Calculated properties

| crystal | symmetry | functional | lowest zone-centre optic mode frequency (negative when imaginary) [cm^-1] |
|---|---|---|---|
| monoclinic TaNbW2C2 | Pm | SevenNet-0 (machine-learned potential) | 102.9 |